DFT results

pristine monoclinic HfO₂(1̄11), surface Hf atom (bonded to 6 O, and to O of the adsorbate; 0.8 Å below the adsorbate-free surface's top heavy atom) beside intact adsorbed Si(OEt)4, θ = 0.76 nm⁻² / r²SCAN ΔSCF on r²SCAN+rVV10 geometries (remark: its lab check passed, but had no case like this; less sure for a transition metal in a compound) / core-level Hf 4f7/2 binding-energy shift (relative to the substrate's own line) -0.14 eV / initial-state part of the Hf 4f7/2 shift (relative to the substrate's own line) -0.27 eV / final-state (screening) part of the Hf 4f7/2 shift (relative to the substrate's own line) 0.13 eV
Ga₂O₃ in the amorphous state, O atom (bonded to 3 Ga at 1.87 to 2.05 Å), undefected host, quenched structure no. 5 / HSE06 on r²SCAN geometries (remark: such values missed their lab check; a learned potential made the glass) / quadrupole coupling C_Q of ¹⁷O -4.40 MHz
tantalum diboride (space group P6/mmm), Ag diffusing interstitially / DFT (r2SCAN) / magnetic moment of Ag (at the transition state) 0 μB / relaxation volume (at the transition state) 32.2 Å³ / shortest Ag-B distance (at the transition state) 2.16 Å / shortest Ag-Ta distance (at the transition state) 2.57 Å
uncovered (111) face of rhodium, C atom (in C5H7O2; bonded to 3 H and C; one of 2 alike) of the adsorbed product of the step Cu(acac)2 → Cu(acac)* + acac*, θ = 1.01 nm⁻² / RPBE ΔSCF on r²SCAN+rVV10 geometries (remark: not checked against measurements; the product may have lower forms) / core-level C 1s binding-energy shift (relative to C bonded to 4 H in gaseous CH4, after adding the adsorbate-free surface's work function) -1.78 eV
trigonal yttrium oxide fluoride, Ir_Y / r²SCAN with HSE06 band edges / lowest stable charge -2 e
rutile tin(IV) oxide (space group P4₂/mnm), Mg_Sn, q = -2 / PBEsol (partly with r²SCAN force constants) + T-matrix (remark: not checked against measurements; the defect's scattering is probably a little low; a charged defect's resonance can depend on the cell's size) / lowest resonant phonon-scattering frequency (sharp or broad, from the scattering phase shifts) 4.4 THz
hydroxylated (101) surface of α-cristobalite SiO₂, 4.9 OH nm⁻², all single silanols, reaction O-Mn(C5H5)* + H2S → O-Mn(SH)* + CpH (co-reactant's ligand exchange; following O-H* + MnCp2 → O-Mn(C5H5)* + CpH; the grafted Mn is bonded to one O and one OH of the surface), surface supercell of 1.63 nm² / transition-state theory on HSE06-D3(BJ)//r²SCAN+rVV10 (remark: r2SCAN+rVV10 missed its lab check on barriers; the reference surface isn't in its lowest form; the reference surface relaxed to a lower form) / log10 of the rate constant of crossing the barrier in s⁻¹ (from the adsorbed state, 300 °C) 9.5 / log10 of the rate constant of crossing the barrier in s⁻¹ (from the adsorbed state, 400 °C) 9.9
hexagonal lanthanum sesquioxide (space group P3̄m1), Zr_La-Al_La, charge -1, C1 symmetry, local vibrational mode: the 4th highest of 4 found about its light atoms, mainly a stretch of O-Al / DFT (r2SCAN) / share of the mode's kinetic energy (on an O 1.82 Å from the defect's Al) 0.41 / share of the mode's kinetic energy (on the defect's Al) 0.34 / share of the mode's kinetic energy (on an O 1.77 Å from the defect's Al) 0.03 / share of the mode's kinetic energy (on an O 1.79 Å from the defect's Al) 0.03 / share of the mode's kinetic energy (on an O 1.78 Å from the defect's Al) 0.02 / angle of the motion from the c axis (for the defect's Al) 2 degrees
gaseous LaCl3(thf), name: trichloro(tetrahydrofuran)lanthanum / ωB97X-D3(BJ) / shortest La-Cl distance (center to ligand) 2.621 Å / longest La-Cl distance (center to ligand) 2.632 Å / La-O distance 2.457 Å / smallest Cl-La-Cl angle 117 degrees / largest Cl-La-Cl angle 122 degrees / smallest Cl-La-O angle 88 degrees
the reaction AlH3(N(CH3)3)* → AlH3* + N(CH3)3* on Al/Ni-terminated NiAl(110) precovered with 0.6 iPr-amd per nm², 1.64 nm² cell, iPr-amd: N,N'-diisopropylacetamidinate / rev-vdW-DF2 (remark: this method missed its lab check on clean surfaces' barriers; only an estimate, as no saddle converged) / activation barrier from the adsorbed reactant 0.66 eV / energy of the transition state relative to the gas-phase reactant -1.24 eV
pristine (101) facet of anatase TiO₂, intact adsorbed Mo(CO)6, θ = 0.86 nm⁻² / r²SCAN on r²SCAN+rVV10 geometries / shift of the vacuum level by the adsorbate (relative to the adsorbate-free surface) -0.60 eV
(110) surface of silicon with every outermost atom terminated by a single hydrogen atom, etch step H2O2(g) → H2O (near the surface, with no covalent bond to it) + O (on the site's own Si and its neighbour Si), with the surface's Si-Si (the named bond) parted (the first reaction of H2O2 near the Si-Si chain bond of (*Si)(*SiH)Si(OH)2; once the site has reacted with 1 H2O), in-plane cell area of 1.25 nm² / r²SCAN+rVV10 / change in the cell's outward dipole (at the transition state, from the surface before the step) -0.21 e Å / Hirshfeld charge of the reacting Si atom (at the transition state) 0.29 e / change in the cell's outward dipole (with the products adsorbed, from the surface before the step) -0.26 e Å
polar orthorhombic (space group No. 29) HfO₂ with Sr on 3.12% of cation sites, compensating V_O on 1.56% and uncompensated V_O on 1.56% of O sites, relaxed lattice parameters and positions (zero stress), one Hf₃₁SrO₆₂ SQS, no configurational averaging / r²SCAN+rVV10 / mean Born effective charge of Sr 2.71 e / mean Born effective charge of Hf 5.13 e / mean Born effective charge of O -2.61 e
post-reaction complex for the gas-phase ligand metathesis SiH₂F₂ + AlH₃ → SiH₃F + AlH₂F, singlet state / ωB97X-D3(BJ) / Si-F distance (bond that the reaction breaks) 2.76 Å / Si-F Mayer bond order (bond that the reaction breaks) 0.07 / Al-H distance (bond that the reaction breaks) 3.52 Å / Al-H Mayer bond order (bond that the reaction breaks) 0.00 / Si-H distance (bond that the reaction forms) 1.47 Å / Si-H Mayer bond order (bond that the reaction forms) 0.97
intermediate in the gas-phase exchange of ligands between ReF₆ and AlH(CH₃)₂ to give ReHF₅ and Al(CH₃)₂F, doublet, with both the old and the new bonds / ωB97X-D3(BJ) / entropy at 298 K and 1 bar relative to the separated reactants -166.4 J/(mol K) / Re-Al distance (additional bond between the two reactants) 3.06 Å / Re-Al Mayer bond order (additional bond between the two reactants) 0.14 / total Hirshfeld charge on the first reactant's atoms -0.24 e / net spin population on the first reactant's atoms 1.01
molybdenum (space group Im3̄m), cleavage fracture on a (100) plane decorated with Sc_Mo substitutional defects, Γ_Sc = 2.52 nm⁻² (1 per 4 primitive 2D cells), cell charge q = 0, cleavage between atomic planes spaced by 1.58 Å, pre-cleavage state with Sc in the host / DFT (r2SCAN) (remark: r2SCAN probably overstates the clean faces' magnetism) / Bader charge of Sc 1.32 e / shortest Sc-Mo distance 2.774 Å / expansion normal to the sheet 0.05 Å
O₂ on Ru(101̄5) + 1.2 chd/nm² precoverage, 1.69 nm² cell, chd: 1,3-cyclohexadiene / r²SCAN+rVV10//rev-vdW-DF2 (remark: the same calculation in rev-vdW-DF2 missed its lab check on clean surfaces; an adsorbed state may be short-lived; it may split as it lands) / adsorption energy (negative if bound) -2.69 eV
reaction PtCl2(CO)2* → PtCl2(CO)* + CO* on Si-terminated PtSi(011) (axes b < a < c) precovered with 15.8 Si per nm², A = 1.58 nm² / r²SCAN+rVV10//rev-vdW-DF2 (remark: the same calculation in rev-vdW-DF2 missed its lab check on clean surfaces' barriers; the search may have missed a lower arrangement of the layer; only an estimate, as no saddle converged) / energy of the transition state relative to the gas-phase reactant -0.99 eV
hafnon (hafnium(IV) silicate), Hf-site vanadium, charge 0, spin 1/2, about D2d symmetry, nucleus: V with 8 O at 2.05 to 2.17 Å, part of the defect and with the most spin / r²SCAN on HSE06 geometries / net spin on the atom (in its Voronoi cell) 1.053 electrons
W_ad on free-standing ML 2H-WS₂ at 4% tensile biaxial strain / hybrid DFT (HSE06) (remark: a further charge may be stable; a charge is only barely stable) / most stable charge with Fermi level in mid gap 0.00 e / highest stable charge 1 e / lowest stable charge 0.00 e
single Fe impurity in OSG (SiCOH) with a CH3/Si ratio of 1, for q = +2, averaged over cells with only the lowest-energy site of each counted / DFT (r2SCAN) (remark: this method missed its lab check; the glass is a bond-switching model) / distance from Fe to its nearest atom 2.04 Å
amorphous 2:1:3 indium-gallium-zinc oxide, O atom (bonded to 1 In, 1 Ga and 2 Zn; to 1 In, 1 Ga and 1 Zn without the defect; 2.69 Å from the defect) at interstitial H (charge -1; as a hydroxyl; nearest metals Ga at 2.3 Å, Zn at 2.6 Å, Ga at 2.6 Å, In at 2.8 Å and In at 2.8 Å) / DFT (r2SCAN) (remark: such values missed their lab check; a learned potential made the glass; metals trap two of the electrons, and in HSE06 such forms are almost never as stable as charge +1; includes a lasting rearrangement of the glass; the sign means little, as η is near 1) / quadrupole coupling C_Q of ¹⁷O 2.57 MHz / field-gradient asymmetry η 0.98
the transition state of the gas-phase protolysis RuOF4 + HI → RuOF3I + HF, singlet path / ωB97X-D3(BJ) / H-F distance (forming bond) 1.52 Å / H-F Mayer bond order (forming bond) 0.13
hafnium(IV) carbide (space group Fm3̄m), Ir diffusing interstitially / optB86b-vdW on r²SCAN geometries (remark: not checked against measurements) / migration barrier (in all three dimensions) 1.81 eV / solution energy at the highest saddle (against bulk Ir) 9.84 eV / energy of the true interstitial above the lowest form, where it takes a host atom's site 0.97 eV / migration barrier as a true interstitial, never resting on a host atom's site 0.84 eV